Calculated properties

crystal  space group  functional  d share of the valence-band top by PBEsol+U+V [%]  mean U by linear response [eV]  mean V to the ligands by linear response [eV]
γ-manganese(III) oxyhydroxide  -  PBEsol+U+V  24  6.88  0.93
MnSO4·H2O  C2, monoclinic  PBEsol+U+V  8  7.25  1.38
MnH2P2O5  C2, monoclinic  PBEsol+U+V  12  7.80  1.86
TiCoF6  R-3, rhombohedral  PBEsol+U+V  34  8.05  1.27
lithium iron(III) diphosphate  C2, monoclinic  PBEsol+U+V  3  6.55  1.37
CaFe2Cl6  P-31m  PBEsol+U+V  15  5.83  0.10
CrO(OH)  R3m  PBEsol+U+V  23  6.39  0.96
CrAlLi2O4  P2/m, monoclinic  PBEsol+U+V  17  6.13  0.85
MnHfB2O6  R-3, rhombohedral  PBEsol+U+V  21  6.55  0.78
BaFe(SO4)2  R-3  PBEsol+U+V  12  7.88  1.23
CaMgFeF6  P312  PBEsol+U+V  87  6.23  1.33
FeS2O6F2  P1  PBEsol+U+V  8  8.13  1.34